crystal & space group & case & method & remark & result \\
\hline
the reactant complex of the gas-phase ligand exchange VCl4 + Al(C2H5)3 → V(C2H5)Cl3 + Al(C2H5)2Cl & - & doublet & PW6B95-D3(BJ)//ωB97X-D3(BJ) & not checked against measurements & ΔH_298 with respect to the isolated reactants -34.5 kJ/mol \\
surface-hydroxylated anatase TiO₂(001) (4.7 OH_t/nm²) & - & surface Ti atom (bonded to 6 O; 1.5 Å below the adsorbate-free surface's top heavy atom) beside intact adsorbed MoO2Cl2, at a coverage of 0.78/nm² & HSE06 ΔSCF on r²SCAN+rVV10 geometries & its lab check passed, but had no case like this; the real surface's full reconstruction is left out; less sure for a transition metal in a compound & XPS chemical shift of Ti 2p3/2 from the substrate component -0.20 eV \\
amorphous indium-gallium oxide (2:1 In:Ga) & - & O atom (neighbours Ga at 1.88 Å (which has 4 O), In at 2.09 Å (5 O), In at 2.13 Å (5 O); 2.59 Å from the defect) at an O vacancy (charge +2; the missing O was bonded to 4 In; nearest metals In at 2.1 Å, In at 2.2 Å, In at 2.4 Å, In at 2.7 Å and In at 3.2 Å) & LAK on r²SCAN geometries & such values missed their lab check; a learned potential made the glass & ¹⁷O quadrupolar coupling constant C_Q 4.73 MHz; asymmetry parameter of the nuclear quadrupole interaction 0.23 \\
am-Ga₂O₃ & - & Ga atom (bonded to 5 O; 3.89 Å from the defect) at interstitial H (charge +1; as a hydroxyl; nearest metals Ga at 2.4 Å, Ga at 2.5 Å, Ga at 3.0 Å, Ga at 3.1 Å and Ga at 3.2 Å) & r²SCAN & such values missed their lab check; a learned potential made the glass; the sign means little, as η is near 1 & ⁷¹Ga quadrupole coupling constant (C_Q) 8.8 MHz; asymmetry parameter of the nuclear quadrupole interaction 0.92 \\
*CH₃CH(CH₃)OH → *CH₃CH(CH₃)O + *H on Mo(110) predosed with oxygen to 10.7 atoms nm⁻² & - & 1.12 nm² of surface per periodic cell & RPBE//rev-vdW-DF2 & the layer has a lower arrangement that the search missed & activation barrier relative to the adsorbed reactant 0.80 eV; difference in gas-referenced transition-state energy between the covered and clean surfaces (covered − clean) 0.29 eV \\
surface reaction CH₃CH₂OH_ads → CH₂CH₂OH_ads + H_ads on Ir(111) with 2.9 × 10¹⁴ cm⁻² of preadsorbed PF₃ & - & 1.03 nm² of surface per periodic cell & rev-vdW-DF2 & this method missed its lab check on clean surfaces' barriers; any barrier to entering the layer is left out & transition-state energy referenced to the vapor-phase reactant -0.20 eV \\
Si nitride Si-N bond cleavage by HF₂⁻ (SiF₃-N(SiH₃)₂ cluster, aqueous phase) & - & extra explicit waters: 2, etchant: 1 M, mechanism: associative & PBE0-D3(BJ)/SMD//B3LYP-D4 & this method missed its lab check; the change with temperature is unreliable; ωB97M-V's Si-N barriers are far below those from measured etch rates & log10(k_Eyring/s⁻¹) per bond at 80 °C with 1 mol/L etchant 6.0 \\
amorphous mixed oxide of indium, gallium and zinc in the atomic proportions 10:1:1 & - & In atom (bonded to 5 O; to 6 O without the defect; 2.00 Å from the defect) at an O vacancy (charge +2; the missing O was bonded to 3 In and 1 Zn; nearest metals In at 2.0 Å, Zn at 2.2 Å, In at 2.2 Å, In at 2.9 Å and Zn at 3.1 Å) & r²SCAN & such values missed their lab check, which had only other elements; a learned potential made the glass; includes a lasting rearrangement of the glass; the sign means little, as η is near 1 & C_Q (e²qQ/h) of ¹¹⁵In 314 MHz; asymmetry parameter of the nuclear quadrupole interaction 0.90 \\
Re(0001) (clean surface) & - & ordered monolayer of the amine C8H19N (R-NH2 → RNH2*, R = octyl), molecular coverage 5.08 nm⁻², 1 per periodic cell & BEEF-vdW on rev-vdW-DF2 geometries & this kind of calculation missed its lab check; such changes were mostly too negative & work function change upon coating -3.04 eV \\
amorphous GeO2 & - & reaction Ge-O + HCl → Ge-Cl + H-O of one molecule with one Ge-O bond, at one 1.74 Å bond picked as typical, with the attacked Ge bonded to 4 O, and the leaving O to 2 Ge at an angle of 126° to the bond, in the product & r²SCAN+rVV10 & a learned potential made the glass; the attacked bond doesn't fully break & Ge–O distance (attacked atom to leaving atom) 2.01 Å; interatomic distance from the attacked Ge center to the Cl of the reacting molecule 2.30 Å; internuclear distance r from the transferred H to the Cl of the attacking molecule 2.39 Å; distance between the leaving O and the transferred H 0.98 Å \\
amorphous InGaZnO₄ with 6.9 OH/nm² & - & band of the skeletal bend at C bonded to three C and N (mixed with the skeletal bend at SiH2 bonded to N and O; the 3rd highest in wavenumber of 3 such; one mode per cell) at the reacting site before the step O-H* + O-SiH2(NHtBu)* → (O)2SiH2* + tBuNH2 (earlier: SiH2(NHtBu)2 binds at O-H and loses NHtBu as tBuNH2), cell covering 1.2 square nanometres & r²SCAN+rVV10 & such values missed their lab check in r2SCAN+rVV10; one small patch, and a learned potential made the glass & harmonic frequency 338 cm^-1; harmonic wavenumber with deuterium substituted for hydrogen 291 cm^-1 \\
additional cobalt atom in the amorphous MgAl₂O₄ matrix & - & q = -1, average of the lowest-energy sites of the cells & r²SCAN & a learned potential made the glass & QB(Co) -0.54 e; total magnetization 2 μ_B \\
alpha-aluminum oxide & - & As incorporated on the O sublattice (As_O), μ_tot(q = +3) = 0 μB, μ_tot(q = +2) = 1 μB, q = +3 in a metastable atomic configuration & r²SCAN & it has rearranged away from the named sites; one charge is never the lowest (negative U); from an extrapolated curve; such barriers missed their lab check, and real ones can be far lower & Eb,n (classical, CC diagram, q = +3 before capture) 1.50 eV \\
cubic yttria & Ia-3, no. 206 & N incorporated on the O sublattice neighboring a missing Y atom (N_O–v_Y), charge 0, spin 1, on the Y site with 6 O at a mean 2.28 Å, about C1 symmetry, nucleus: Y with 5 O at 2.18 to 2.31 Å and 1 N at 2.75 Å, 2.75 Å from the atom with the most spin & PBEsol on HSE06 geometries & - & spin density integrated over the atom's Voronoi cell 0.025 electrons \\
uncoated rutile-phase SnO₂(110) & - & ordered monolayer of the phosphonic acid C4H11O3P (R-PO(OH)2 → RPO3H* + H*, R = butyl, H* on a surface anion), molecular coverage 4.66 nm⁻², 2 per periodic cell & optB88-vdW on rev-vdW-DF2 geometries & not checked against measurements; sensitive to the slab's thickness; not every molecule is bonded to the surface; protons moved, so the layer isn't quite the equation's product & monolayer formation energy per molecule from the uncoated substrate and the vapor (negative values favorable) -3.08 eV \\
wurtzite GaN with 8.33% In on the cation sublattice & - & +1% biaxially strained (0001) film, disorder represented by a single Ga₄₄In₄N₄₈ SQS, concerted polarization flip through the flat-layered hexagonal structure & r²SCAN+rVV10 & - & V‡ per cation site 22.73 Å^3; c/a ratio at the saddle point 1.545; theoretical band-gap energy (at the transition state) 2.04 eV \\
the gas-phase protolysis Ga(CH3O)(CH3)2 + CH3OH → Ga(CH3O)2(CH3) + CH4 & - & - & transition-state theory with Eckart tunneling on ωB97M-V//ωB97X-D3(BJ) & this method missed its lab check on rates & decadic logarithm of the fraction of reactive collisions in the infinite-pressure limit at 100 °C -12.2; decadic logarithm of the fraction of reactive collisions in the infinite-pressure limit at 200 °C -10.8; decadic logarithm of the fraction of reactive collisions in the infinite-pressure limit at 300 °C -9.9; decadic logarithm of the fraction of reactive collisions in the infinite-pressure limit at 400 °C -9.2 \\
hafnium diboride & P6/mmm, no. 191 & Pt incorporated on the Hf sublattice (Pt_Hf), Δμi ≤ 0 and vacancy E_f ≥ 0 as the only bounds on the rich limits, no limits from other compounds & optB86b-vdW on r²SCAN geometries & not checked against measurements; may not be converged with the cell's size & heat of solution of bulk platinum at the Hf-rich limit 5.65 eV; heat of solution of bulk platinum at the B-rich limit 2.53 eV \\
V_As–2F complex near the Al₂O₃/As-terminated GaAs(001) interface & - & 0.7 Å into the GaAs from its upper (001) interface with Al₂O₃, arsenic-terminated (interface 1) & r²SCAN & one site in one model; includes a wider rearrangement of the stack; the defect moves or rebonds away from this site; not checked against measurements & energy change upon passivation, with atoms supplied by or released as F₂ molecules and the Fermi energy at the center of the GaAs bandgap (negative when exothermic) -10.59 eV; passivation reaction energy (negative if exothermic) from 2 HF, releasing H2 (Fermi level at mid-gap of GaAs) -4.96 eV \\
bare hexagonal La2O3(0001) & - & ordered monolayer of the thiol C6H6S (R-SH → RS* + H*, R = phenyl, H* on a surface anion), 3.74 molecules per nm², 2 per cell & optB88-vdW on rev-vdW-DF2 geometries & this kind of calculation missed its lab check; such changes were mostly too negative; includes a rearrangement of the surface & work function shift ΔΦ on coating (vacuum-level step, excluding band bending) 0.16 eV \\
dissociation of adsorbed SiBr₂I to adsorbed SiBr₂ and I on Sc/Si-terminated ScSi(010) (unit cell with c < a < b) & - & - & rev-vdW-DF2 & the saddle is mainly another motion than the bond's breaking; further bonds break past the saddle & Si-I bond length in the transition state (breaking bond) 3.26 Å; imaginary frequency of the transition state (magnitude, rigid slab) 45 cm^-1; net QTAIM charge on the adsorbate in the transition state -1.39 e; ZPE correction to Ea,fwd -0.01 eV \\
silicon carbide & F-43m, no. 216 & Na interstitial at the C-core Lomer dislocation, Burgers vector 1/2⟨110⟩, line along ⟨110⟩, glide plane (001), core structure: 5/7 ring, one defect per 12.3 Å of line & r²SCAN & the crystal between the cell's cores is strongly sheared & nearest-neighbour distance of Na in the bulk, charge state +1 1.99 Å; Lowdin charge of Na, bulk defect in charge state +1 0.80 e \\
P-4m2 GaAlAs₂ with 6.8×10²⁰ Mg atoms/cm³ occupying 6.25% of the Ga positions & - & periodically doped ordered alloy, neutral impurities, r2SCAN cell parameters from before doping, excluding SOC & LAK on r²SCAN geometries & not checked against measurements & Fermi level depth below the valence band maximum (undoped host, rigid-band approximation, same hole concentration) 0.185 eV; g(EF) of the undoped host in the rigid-band model at equal hole concentration 5.9e+21 per eV per cm³ \\
β-Si₃N₄(0001) bearing 6.0 OH and 6.0 NH per nm², following the adsorption of 5.3 HCl per nm² & - & simulation cell with a 1.50 nm² cross-section parallel to the surface & r²SCAN+rVV10 & a rebuilt layer, which a real surface needn't reach; the starting surface has a lower form & mean Bader charge before the modification, lifted surface Si bonded to 2 Cl of the added atoms 3.25 e; average Bader charge after modification on lifted surface Si bonded to 2 added Cl 3.21 e \\
InAl3As4 & P-43m & B on In's site, an ordered alloy & r²SCAN with HSE06 band edges & - & stable dopant charge state q (the only one) 0.00 e \\
silicon dangling-bond site (two N and one O back-bonds) occupied by Al, near the interface of a Si₄O₅N₂ layer on Si(001) & - & distance from interface 1 into the amorphous Si₄O₅N₂: 4.1 Å & r²SCAN & one site in one model; shallow levels aren't counted & q for all EF within the Si band gap 0.00 e \\
cubic indium phosphide & F-43m, no. 216 & P-on-In antisite neighboring a H interstitial (P_In–Hᵢ), charge +1, C3v symmetry, local vibrational mode: the 6th highest of 9 found about its light atoms, mostly of atoms other than the defect's H and P, 2-fold degenerate, in a phonon gap & r²SCAN & its lab check passed, but had no case like this; further local modes may be missing & harmonic vibrational frequency 280 cm^-1 \\
amorphous indium-zinc oxide (1:3 In:Zn) & - & O atom (bonded to 2 In and 3 Zn; to 2 In and 2 Zn without the defect; 2.80 Å from the defect) at interstitial H (charge -1; as a hydroxyl; nearest metals In at 2.4 Å, In at 2.5 Å, Zn at 2.6 Å, Zn at 2.8 Å and In at 3.0 Å) & r²SCAN & such values missed their lab check; a learned potential made the glass; it may ionize in a larger cell; metals trap two of the electrons, and in HSE06 such forms are almost never as stable as charge +1 & ¹⁷O quadrupolar coupling constant C_Q 2.83 MHz; asymmetry parameter of the nuclear quadrupole interaction 0.81 \\
2H-MoSe₂ (space group P63/mmc) with Tc replacing 4.17% of the Mo atoms (6.7×10²⁰ cm⁻³) & - & bulk vdW solid, neutral dopant array, undoped-host lattice parameters from r2SCAN+rVV10, site point group mm2, SOC off & LAK on r²SCAN+rVV10 geometries & not checked against measurements; another form is close in energy, and other methods may prefer it; one dopant per cell can't show mixed charge states & host-band free-carrier count per dopant 0.00 \\
amorphous indium-zinc oxide (2:1 In:Zn) & - & O atom (bonded to 3 In and 1 Zn; 2.84 Å from the defect) at interstitial H (charge +1; as a hydroxyl; nearest metals In at 2.6 Å, In at 2.7 Å, In at 2.8 Å, In at 2.9 Å and In at 3.0 Å) & HSE06 on r²SCAN geometries & such values missed their lab check; a learned potential made the glass; the sign means little, as η is near 1 & ¹⁷O quadrupolar coupling constant C_Q -3.32 MHz \\
amorphous gallium-zinc oxide (1:1 Ga:Zn) & - & Zn atom (bonded to 4 O; 2.79 Å from the defect) at interstitial H (charge -1; as a hydroxyl; nearest metals Ga at 2.5 Å, Zn at 2.6 Å, Zn at 2.8 Å, Zn at 2.8 Å and Ga at 3.1 Å) & HSE06 on r²SCAN geometries & such values missed their lab check; a learned potential made the glass; metals trap two of the electrons; includes a lasting rearrangement of the glass & ⁶⁷Zn quadrupolar coupling constant C_Q -23.0 MHz \\
NiCl₂(10-14) with a single NiCl₂ unit added & - & reaction Ni* + 2 Cl* + H2(g) → NiHCl(g) + HCl(g) at the added Ni atom (originally bonded to 4 Cl), simulation cell with a 1.44 nm² cross-section parallel to the surface & rev-vdW-DF2//r²SCAN+rVV10 & r2SCAN+rVV10 missed its lab check on which materials etch & overall reaction energy per removed atom 2.67 eV \\